Computed values

Ag2CuSn (Pmm2), +2% uniaxial strain along [010] by GGA-PBEsol -> density of states within about 0.2 eV of the Fermi energy 0.259 states/eV per atom, energy difference ΔE with respect to the unstrained lattice 1.510 meV atom⁻¹, uniaxial stress (tension positive) 1.120 GPa